First-principles data

Within WC, tetragonal Hf2FeIn in P4/mmm (remark: doubtful: it includes the strain energy of another functional's geometry) is found to have a formation enthalpy of -0.21 eV/atom. trigonal Ta6CoSn2 in P31m was studied in r2SCAN, where its N(E) within ~0.4 eV of EF equals 0.572 states/eV per atom.